asymmetric coincidence-site-lattice GB in bcc Mo, Σ = 75, 52.2°, (3 -4 0)/(2 -11 10), with O interstitial (site ranked 3 of 142 from the most stable by a learned potential, 0.67 solute atoms per nm²) was studied in LAK + Landauer transport (remark: the same calculation in r2SCAN missed its lab check on pure metals' clean boundaries), where its specific resistance added to the clean boundary's equals 0.024 fΩ m², its specific resistance equals 1.02 fΩ m², its mean electron reflection probability (incident from the (3 -4 0) grain) equals 54.1 %, its mean electron reflection probability (incident from the (2 -11 10) grain) equals 53.4 % and its Landauer conductance per area equals 0.5256 ×10¹⁵ S/m².
S on Ti sites of the (131) twin boundary in the C54 polymorph of TiSi2 (1.37 solute atoms per nm², with a the shortest axis and c the longest) was studied in PBEsol + Landauer transport (remark: the same calculation in r2SCAN missed its lab check on pure metals' clean boundaries; may not be converged), where its specific resistance added to the clean boundary's equals -0.040 fΩ m², its specific resistance equals 1.88 fΩ m², its mean electron reflection probability equals 54.0 % and its Landauer conductance per area equals 0.2868 ×10¹⁵ S/m².
Within PBEsol + Landauer transport, Sc at the Σ11 (113)[1-10] STGB of Ir (fcc) (substituting for Ir, 8.16 solute atoms per nm²) (remark: the same calculation in r2SCAN missed its lab check on pure metals' clean boundaries; may not be converged) is found to have a specific resistance added to the clean boundary's of 0.95 fΩ m², a specific resistance of 1.23 fΩ m², a mean electron reflection probability of 71.6 % and a Landauer conductance per area of 0.5822 ×10¹⁵ S/m².
Al in fcc Cu (at the Σ3 (111)[1-10] coherent twin STGB) (substituting for Cu, 6.02 solute atoms per nm²) was studied in PBEsol + Landauer transport (remark: the same calculation in r2SCAN missed its lab check on pure metals' clean boundaries; the solute hardly binds there; the solute's site lies off the boundary plane; may not be converged), where its specific resistance added to the clean boundary's equals 0.0626 fΩ m², its specific resistance equals 0.0893 fΩ m², its mean electron reflection probability equals 9.05 % and its Landauer conductance per area equals 1.014 ×10¹⁵ S/m².
an interstitial hydrogen impurity at the [001]-axis Σ5 (310) symmetric tilt boundary in Cu3Au-type Al3Sc (1.89 solute atoms per nm²) was studied in PBEsol + Landauer transport (remark: the same calculation in r2SCAN missed its lab check on pure metals' clean boundaries; may not be converged), where its specific resistance added to the clean boundary's equals 0.11 fΩ m², its specific resistance equals 1.87 fΩ m², its mean electron reflection probability equals 52.1 % and its Landauer conductance per area equals 0.2785 ×10¹⁵ S/m².
C at the (3 -4 0)/(2 -11 10) Σ75 asymmetric GB (52.2°) of fcc Rh (lowest arrangement found, 1.85 solute atoms per nm²) was studied in r²SCAN + Landauer transport (remark: this method missed its lab check on pure metals' clean boundaries), where its specific resistance added to the clean boundary's equals 0.031 fΩ m², its specific resistance equals 0.445 fΩ m², its mean electron reflection probability (incident from the (3 -4 0) grain) equals 51.1 %, its mean electron reflection probability (incident from the (2 -11 10) grain) equals 50.6 % and its Landauer conductance per area equals 1.144 ×10¹⁵ S/m².
Within LAK + Landauer transport, Si impurity at the hcp Ru (20-21)[1-210] symmetric tilt GB (substituting for Ru, 1.39 solute atoms per nm²) (remark: the same calculation in r2SCAN missed its lab check on pure metals' clean boundaries; may not be converged) is found to have a specific resistance added to the clean boundary's of 0.060 fΩ m², a specific resistance of 0.526 fΩ m², a mean electron reflection probability of 44.2 % and a Landauer conductance per area of 0.8402 ×10¹⁵ S/m².
Within r²SCAN + Landauer transport, θ-CuAl2 symmetric tilt grain boundary (101)[010] with substitutional Si on Al sites (1.08 solute atoms per nm²) (remark: this method missed its lab check on pure metals' clean boundaries; a lower structure of the clean boundary exists; may not be converged) is found to have a specific resistance added to the clean boundary's of 0.033 fΩ m², a specific resistance of 0.701 fΩ m², a mean electron reflection probability of 40.6 % and a Landauer conductance per area of 0.5795 ×10¹⁵ S/m².
Within PBEsol + Landauer transport, C substituting for Si at the (011) twin boundary in MnP-type NiSi (3.01 solute atoms per nm²) (remark: the same calculation in r2SCAN missed its lab check on pure metals' clean boundaries; may not be converged) is found to have a specific resistance added to the clean boundary's of 0.080 fΩ m², a specific resistance of 1.86 fΩ m², a mean electron reflection probability of 51.5 % and a Landauer conductance per area of 0.2766 ×10¹⁵ S/m².
Al substituting for Si at the Σ11 (113)[1-10] symmetric tilt grain boundary in fluorite CoSi2 (2.13 solute atoms per nm²) was studied in PBEsol + Landauer transport (remark: the same calculation in r2SCAN missed its lab check on pure metals' clean boundaries; may not be converged), where its specific resistance added to the clean boundary's equals -0.39 fΩ m², its specific resistance equals 1.48 fΩ m², its mean electron reflection probability equals 54.6 % and its Landauer conductance per area equals 0.3678 ×10¹⁵ S/m².
tantalum incorporated on the aluminum sublattice at the Σ5 (310) symmetric tilt grain boundary about [001] in CsCl-type RuAl (3.55 solute atoms per nm²) was studied in LAK + Landauer transport (remark: the same calculation in r2SCAN missed its lab check on pure metals' clean boundaries; the solute hardly binds there; the solute's site lies off the boundary plane; may not be converged), where its specific resistance added to the clean boundary's equals 0.11 fΩ m², its specific resistance equals 2.68 fΩ m², its mean electron reflection probability equals 77.7 % and its Landauer conductance per area equals 0.2901 ×10¹⁵ S/m².
NiAl (CsCl-type) Σ7(321)[-111] STGB with Si substituted for Ni (3.26 solute atoms per nm²) was studied in r²SCAN + Landauer transport (remark: this method missed its lab check on pure metals' clean boundaries; the solute changed the boundary's structure; may not be converged), where its specific resistance added to the clean boundary's equals 0.205 fΩ m², its specific resistance equals 0.944 fΩ m², its mean electron reflection probability equals 49.7 % and its Landauer conductance per area equals 0.5262 ×10¹⁵ S/m².